DFT results

Calculations on NiPdUO6 (P4_2nm, #102) with r2SCAN+U yield a sizes of spin moments (with spin-orbit coupling, Ni) of 1.67 μB.
Calculations on manganese(III) iodide (C2/m, #12) with r2SCAN+U+rVV10 yield a sizes of spin moments (with spin-orbit coupling, Mn) of 4.40 μB and a net spin moment (with spin-orbit coupling) of 4.19 μB per formula unit.
Calculations on Pd6AgAu (P4/mmm) with r²SCAN yield a sizes of spin moments (with spin-orbit coupling, Pd) of 0.20 μB and a net spin moment (with spin-orbit coupling) of 1.18 μB per formula unit.
With r²SCAN, we obtain for Ti6IrPd (Pm-3, #200) a sizes of spin moments (with spin-orbit coupling, Ti) of 0.37 μB and a net spin moment (with spin-orbit coupling) of 0.82 μB per formula unit.
With r²SCAN, we obtain for UNpN4 (R-3m, #166) a sizes of spin moments (with spin-orbit coupling, Np) of 0.99 μB, a sizes of spin moments (with spin-orbit coupling, N) of 0.11 μB and a net spin moment (with spin-orbit coupling) of 0.82 μB per formula unit.
Calculations on FeV5Te12 (P2_1/m, #11) with r2SCAN+rVV10 yield a sizes of spin moments (with spin-orbit coupling, Fe) of 2.48 μB, a sizes of spin moments (with spin-orbit coupling, V) of 1.64 μB, a sizes of spin moments (with spin-orbit coupling, Te) of 0.13 μB and a net spin moment (with spin-orbit coupling) of 9.33 μB per formula unit.
Calculations on NbFe4Ir (F-43m) with r²SCAN yield a sizes of spin moments (with spin-orbit coupling, Nb) of 0.63 μB, a sizes of spin moments (with spin-orbit coupling, Fe) of 2.64 μB, a sizes of spin moments (with spin-orbit coupling, Ir) of 0.64 μB and a net spin moment (with spin-orbit coupling) of 9.96 μB per formula unit.
Calculations on Ba4MnSb4 (P42/nmc) with r2SCAN+rVV10 yield a sizes of spin moments (with spin-orbit coupling, Mn) of 3.88 μB and a net spin moment (with spin-orbit coupling) of 3.18 μB per formula unit.